Simulation summary

| Compound | Symmetry | Case | Theory | Remark | Result |
|---|---|---|---|---|---|
| ScZrNO<sub>2</sub> | No. 74 | - | PBEsol0 | - | calculated minimum direct band gap 1.893 eV; median ħω of optical transitions 7.083 eV |
| Ca<sub>3</sub>MgO<sub>12</sub> | No. 5 | - | optB88-vdW | doubtful: it includes the strain energy of another functional's geometry | enthalpy of formation -1.82 eV/atom |
| Cr2Ru | Fd-3m | at 3 GPa | DFT (r2SCAN) | - | unit-cell edge length a 6.585 Å; volumetric mass density 9.542 g/cm³; mean nearest-neighbor separation 2.462 Å; shortest Ru nearest-neighbour distance 2.730 Å; maximum distance from Ru to its first-shell neighbors 2.851 Å; relative change in volume ΔV/V<sub>0</sub> -0.994 % |
| Ba<sub>2</sub>AgPd<sub>3</sub>Zn<sub>4</sub> | No. 21 | - | PET-OMat-S (machine-learned potential) | - | V/N 22.3 Å^3/atom |
| HfSHCl | No. 160 | - | rVV10 | - | enthalpy of formation -1.42 eV/atom |
| Sn<sub>2</sub>As<sub>2</sub>Se<sub>5</sub> | No. 156 | - | DFT (LDA) | doubtful: it includes the strain energy of another functional's geometry | E − E(P-3m1 order, 29% unlike pairs) 1.966 meV atom⁻¹ |
| cubic titanium trialuminide | - | (001) biaxial strain, ε = +1.5% | MN15-L | - | density of states N(E) averaged over approximately E<sub>F</sub> ± 0.2 eV 0.552 states/eV per atom; average electron speed at the Fermi level 5.385 10⁵ m/s |
| SiF4 | C2/c | -1% biaxial strain in the (001) plane | HSE06+D3 | - | calculated minimum direct band gap 10.32 eV; strain energy 0.557 meV atom⁻¹; mean in-plane stress (negative in compression) -0.170 GPa |